gas-phase dissociation Co(OMe) → Co + OCH3 / ωB97M-V//ωB97X-D3(BJ) (remark: not checked against measurements; a ground state's spin is unsure; spin-contaminated) / bond dissociation energy at 0 K 3.09 eV
dissociation of gaseous TaI into Ta and I atoms / PBE0-D3(BJ)//ωB97X-D3(BJ) (remark: not checked against measurements; includes a large, rough spin-orbit shift; a ground state's spin is unsure; an atom's spin-orbit lowering may be too small) / bond dissociation energy at 0 K 2.79 eV
gas-phase dissociation Nb(NtBu)F2 → NbF2 + NtBu / B2GP-PLYP-D3(BJ)//ωB97X-D3(BJ) (remark: not checked against measurements) / bond dissociation energy at 0 K 5.48 eV
reaction CF3CH2I(g) → CF3(g) + CH2I(g), parent molecule: 1,1,1-trifluoro-2-iodoethane / CCSD(T)//ωB97X-D3(BJ) (remark: not checked against measurements) / bond dissociation energy at 0 K 4.12 eV
gas-phase dissociation HfCl(OMe)2 → Hf(OMe)2 + Cl / PBE0-D3(BJ)//ωB97X-D3(BJ) (remark: not checked against measurements) / bond dissociation energy at 0 K 5.22 eV
reaction HCNH(g) → NH(g) + CH(g), parent molecule: iminomethyl radical / r2SCAN-D4//ωB97X-D3(BJ) (remark: not checked against measurements) / bond dissociation energy at 0 K 7.13 eV
gas-phase dissociation ZnMeBr → ZnBr + CH3 / PBE0-D3(BJ)//ωB97X-D3(BJ) (remark: not checked against measurements) / bond dissociation energy at 0 K 3.04 eV
the gas-phase dissociation SH(NEt2) → S(NEt2) + H / CCSD(T)//ωB97X-D3(BJ) (remark: not checked against measurements) / bond dissociation energy at 0 K 2.92 eV